First-principles data

According to RPBE ΔSCF on r2SCAN+rVV10 geometries, a surface W atom (bonded to 10 W, and to O and 2 N of the adsorbate; 0.1 Å above the adsorbate-free surface's top heavy atom) beside intact adsorbed N2O on bare W(110) (coverage 0.88 per nm²) (remark: its lab check passed, but had no case like this; at best metastable, as a reacted form is lower) has a W 4f7/2 binding energy (referenced to the Fermi level, calibrated to one measured line) of 31.69 eV and a W 4f7/2 BE shift from the substrate signal of 0.29 eV.